Simulation summary

DD-r2SCAN gives Be_Si in 4H-CSi (#186) (Si(h) site, total magnetization 1 μ_B (q = -1) and 0 μ_B (q = -2)) a (2-/1-) double acceptor level above the valence band of 1.31 eV and a (2-/1-) double acceptor level below the conduction band of 2.19 eV. In the lab, CSi (6H, P63mc) shows a defect level above the valence band of 0.6 eV (for Be, acceptor, second of two levels, p-type, Hall effect). In the lab, CSi (phase not stated) shows a defect level above the valence band of 0.6 eV (for Be, Hall mobility, acceptor, one of two levels of double acceptor, simplified analysis, Hall measurements).
r2SCAN+rVV10 + spin-orbit coupling gives Au substituting for Mo in free-standing monolayer 2H-MoS2 (remark: its spin or shape changed in this method; such values missed their lab check) a (1+/2+) double donor level above the valence band of -0.67 eV, a (1+/2+) double donor level below the conduction band of 2.40 eV, a (+2/+1) charge transition level relative to the vacuum level of -6.80 eV, a (0/1+) donor level above the valence band of 0.37 eV, a (0/1+) donor level below the conduction band of 1.36 eV and a (+1/0) charge transition level relative to the vacuum level of -5.75 eV.
HSE06 gives interstitial Ti in wurtzite GaN (P63mc) (remark: a lower state may be missing; less sure for a partly filled d or f shell; the host's gap may be too narrow; this method missed its lab check) a (3+/4+) transition level above the valence band of 0.63 eV, a (3+/4+) transition level below the conduction band of 2.58 eV, a (2+/3+) triple donor level above the valence band of 1.89 eV, a (2+/3+) triple donor level below the conduction band of 1.33 eV, a (1+/2+) double donor level above the valence band of 3.17 eV and a (1+/2+) double donor level below the conduction band of 0.05 eV.
HSE06 gives Cd_i in diamond cubic Si (net magnetization 1 μB (q = +1), 0 μB (q = 0), metastable geometry for q = +1) (remark: one charge is never the lowest (negative U)) a (0/1+) donor level above the valence band of 0.04 eV and a (0/1+) donor level below the conduction band of 1.10 eV.
r²SCAN predicts that the (H_i–Sc_Hf) defect complex in baddeleyite-type HfO2 (spin magnetic moments of 1 and 0 μB in charge states -1 and -2, respectively) (remark: one charge is never the lowest (negative U); the pair isn't bound at some charges; this method missed its lab check) has a (2-/1-) double acceptor level above the valence band of 2.28 eV and a (2-/1-) double acceptor level below the conduction band of 2.31 eV.
r²SCAN gives Os_Zr in monoclinic O2Zr (spin magnetic moments of 3 and 2 μB in charge states +1 and 0, respectively) (remark: this method missed its lab check) a (0/1+) donor level above the valence band of 2.20 eV and a (0/1+) donor level below the conduction band of 1.95 eV.
rev-vdW-DF2 gives Mn substituting for W in free-standing monolayer 2H-WS2 (remark: its spin or shape changed in this method; such values missed their lab check) a (0/1+) donor level above the valence band of 0.62 eV, a (0/1+) donor level below the conduction band of 1.25 eV, a (+1/0) charge transition level relative to the vacuum level of -5.31 eV, a (1-/0) acceptor level above the valence band of 1.59 eV, a (1-/0) acceptor level below the conduction band of 0.27 eV and a (0/-1) charge transition level relative to the vacuum level of -4.34 eV.
HISS predicts that O_N in c-BN (spin magnetic moments of 0 and 1 μB in charge states +1 and 0, respectively) (remark: one charge is never the lowest (negative U); this method missed its lab check) has a (0/1+) donor level above the valence band of 6.06 eV and a (0/1+) donor level below the conduction band of 0.59 eV. Experiment gives BN (hexagonal, P63/mmc) a defect level below the conduction band of 0.56 eV (for O, donor, O on N site, temperature-dependent resistivity).
HSE06 gives Mg_i in Al2AsSb (#115) (chemically ordered alloy) (remark: a lower state may be missing; spin-orbit coupling matters here, and is left out; a less sure level; may be too deep; a charge may not be stable; this method missed its lab check) a (1+/2+) double donor level above the valence band of 1.13 eV, a (1+/2+) double donor level below the conduction band of 0.25 eV, a (0/1+) donor level above the valence band of 1.32 eV and a (0/1+) donor level below the conduction band of 0.05 eV.
r2SCAN with HSE06 band edges gives Ir on Ga's site in ZnInGaO4 (R3m) (remark: spin-orbit coupling matters here, and is left out; less sure for a partly filled d or f shell; the host's gap may be too narrow) a (1+/2+) double donor level above the valence band of 1.08 eV, a (1+/2+) double donor level below the conduction band of 1.95 eV, a (0/1+) donor level above the valence band of 1.98 eV, a (0/1+) donor level below the conduction band of 1.04 eV, a (1-/0) acceptor level above the valence band of 2.88 eV and a (1-/0) acceptor level below the conduction band of 0.15 eV.
HSE06 gives Ti_i in 2H-Se2W (remark: a lower state may be missing; a less sure level; less sure for a partly filled d or f shell; this method missed its lab check) a (1+/2+) double donor level above the valence band of 1.09 eV and a (1+/2+) double donor level below the conduction band of 0.43 eV.
HSE06 predicts that Se on O's site in cubic Y2O3 (Ia-3) (remark: the host's gap may be too narrow) has a (2+/4+) transition level above the valence band of 1.14 eV, a (2+/4+) transition level below the conduction band of 4.52 eV, a (0/2+) transition level above the valence band of 1.93 eV and a (0/2+) transition level below the conduction band of 3.72 eV.
r²SCAN gives a vacancy of O next to a vacancy of O in α-Al2O3 (R-3c) (in its lowest form at each charge) (remark: not checked against measurements) a (0/1+) donor level above the valence band of 3.57 eV, a pressure dependence of the (+1/0) level above E_V, d(E_T − E_V)/dP of -13 meV/GPa and a pressure dependence of the (+1/0) level depth below E_C, d(E_C − E_T)/dP of 62 meV/GPa.
r2SCAN with HSE06 band edges predicts that S_O in HfO4Zr (#4) (ordered alloy, lattice site 2a, coordination shell Zr ×2, Hf ×1, O ×1 at avg. 2.21 Å) (remark: the host's gap may be too narrow) has a (0/2+) transition level above the valence band of 1.84 eV and a (0/2+) transition level below the conduction band of 3.87 eV.
HSE06 gives V_Si in β-N4Si3 (spin magnetic moments of 1 and 0 μB in charge states -3 and -4, respectively) (remark: an unsure charge correction) a (4-/3-) transition level above the valence band of 3.36 eV and a (4-/3-) transition level below the conduction band of 2.41 eV.
G0W0 from r2SCAN + r2SCAN+rVV10 relaxation energies gives H_i in 2H-MoSe2 (#194) (remark: a charge may not be stable; a doubtful quasiparticle; not converged with the cell's size; not checked against measurements) a (1-/0) acceptor level above the valence band of 1.28 eV.
rev-vdW-DF2 predicts that Se on Ge's site in free-standing monolayer GeSe (puckered) (remark: a carrier spreads over the cell; an unsure charge correction; such values missed their lab check) has a (2-/1-) double acceptor level above the valence band of 0.93 eV, a (2-/1-) double acceptor level below the conduction band of 0.26 eV and a (-1/-2) charge transition level relative to the vacuum level of -3.79 eV.
HSE06 predicts that Nb_Si in α-quartz O2Si (spin magnetic moments of 1 and 2 μB in charge states 0 and -1, respectively) has a (1-/0) acceptor level above the valence band of 6.74 eV and a (1-/0) acceptor level below the conduction band of 1.08 eV.
DD-RSH-CAM + a hydrogenic model with r2SCAN's band mass predicts that C on Zn's site in Zn2SnO4 (P4122) (on the 4a site with 6 O neighbours at a mean 2.13 Å) (remark: a lower state may be missing; the host's gap may be too wide) has a (1+/2+) double donor level above the valence band of 4.67 eV, a (1+/2+) double donor level below the conduction band of 0.11 eV, a (0/1+) donor level above the valence band of 4.75 eV and a (0/1+) donor level below the conduction band of 0.03 eV.
rev-vdW-DF2 gives tin atom replacing silicon in a free-standing WSi2N4 monolayer (remark: an unsure charge correction; such values missed their lab check) a (2-/1-) double acceptor level above the valence band of 1.50 eV, a (2-/1-) double acceptor level below the conduction band of 0.58 eV and a (-1/-2) charge transition level relative to the vacuum level of -3.85 eV.
r2SCAN+rVV10 with HSE06 band edges + a hydrogenic model with r2SCAN's band mass predicts that Te on Sb's site in zinc-blende InSb (F-43m) (remark: an unsure finite-size correction; spin-orbit coupling matters here, and is left out; this method missed its lab check) has a (0/1+) donor level above the valence band of 0.36 eV and a (0/1+) donor level below the conduction band of 0.00 eV. When InSb (F-43m) is measured, the defect level below the conduction band is 0.6 meV (for Te, shallow donor) and the defect level below the conduction band is 0.6 meV (for Te, donor, Sb site).
HSE06 predicts that a vacancy of In in zinc-blende InP (F-43m) (in its lowest form at each charge) has a (3-/2-) triple acceptor level above the valence band of 0.93 eV, a pressure dependence of the (-2/-3) level above E_V, d(E_T − E_V)/dP of -24 meV/GPa and a pressure dependence of the (-2/-3) level depth below E_C, d(E_C − E_T)/dP of 113 meV/GPa.
HSE06 predicts that one N atom replacing one O atom in amorphous In-Ga-Zn oxide (In:Ga:Zn atomic ratio 1:1:4) (O site, first coordination shell in the undefected structure: 2 Zn (1.90, 1.91 Å) + 1 In (2.07 Å)) (remark: a learned potential made the glass; not checked against measurements, and a related check on crystals missed; one site in one model; may include the glass's own relaxation; includes a lasting rearrangement of the glass) has a (1-/1+) transition level above the valence band of 1.43 eV.
DD-RSH-CAM gives Cl_i in wurtzite BeO (remark: a lower state may be missing; the guest may have taken a host atom's site; the carriers may be the host's own; a charge may not be stable; the host's gap may be too wide; this method missed its lab check) a (1+/3+) transition level above the valence band of 0.93 eV and a (1+/3+) transition level below the conduction band of 10.75 eV.